Formula & System & Method & ⁶⁹Ga quadrupole coupling constant [MHz] & Atomic spin population (Voronoi partitioning) [electrons] \\
\hline
wurtzite gallium(III) nitride & interstitial Ir (Ir$_\text{i}$), charge 0, spin 1/2, about Cs symmetry, nucleus: Ga with 4 N at 1.95 to 1.99 Å and 1 Ir at 2.58 Å, 2.58 Å from the atom with the most spin, mean of 2 alike & PBEsol on HSE06 geometries & 11.9 & 0.001 \\